Simulation summary

PBEsol run on ordered Zr0.5Ti0.5N [R-3m], point defect V_Ti[0], 28-site supercell, all Δμ = 0 relative to the elemental phases finished: formation energy = 3.5 eV
PBEsol run on InGaO3 [R3c], neutral Ga vacancy, 40-atom cell, from the pure elements finished: formation energy = 9.2 eV
PET-OMat-S (machine-learned potential) run on ordered Cd0.5Zn0.5S0.5Se0.5 [Pmc2_1], point defect V_Zn[0], 32-site supercell, all Δμ = 0 relative to the elemental phases finished: formation energy = 3.4 eV
r²SCAN+rVV10 run on Hf2ZrSnO8 [Pmmm], point defect V_O[0] (next to 3 Hf), 24-site supercell, all Δμ = 0 relative to the elemental phases (remark: doubtful: it includes the strain energy of another functional's geometry) finished: formation energy = 7.7 eV
PBE run on ordered W0.5Mo0.5GeSi [Cm], point defect W_Mo[0], 36-site supercell, all Δμ = 0 relative to the elemental phases finished: formation energy = 0.6 eV
SevenNet-0 (machine-learned potential) run on hexagonal tungsten bronze-type AlF3, point defect V_Al[0] (site 1 of 2), 24-atom supercell, F-rich conditions finished: formation energy = 3.4 eV
r²SCAN+rVV10 run on Zr2TaCo2Si3 [Cmc2_1], point defect V_Ta[0], 48-site supercell, all Δμ = 0 relative to the elemental phases (remark: doubtful: it includes the strain energy of another functional's geometry) finished: formation energy = 3.5 eV
PBE+D3(BJ) run on SnBiSbS4, neutral Bi-on-Sb antisite in a sheet, 28-atom cell, from the pure elements (remark: doubtful: it includes the strain energy of another functional's geometry) finished: formation energy = -0.4 eV